Simulation summary

Compound; Symmetry; Case; Theory; Remark; net spin magnetisation per cell [μB]; Highest spin magnetic moment among all atomic sites [μB]
ordered In₀.₇₅Ga₀.₂₅Se₀.₇₅S₀.₂₅; P3m1; neutral gallium on the sulfur site (Ga_S), 32-atom host supercell; LDA; doubtful: the moment doesn't fit the electron count, so bands are partly filled on this k-mesh; 0.556; 0.095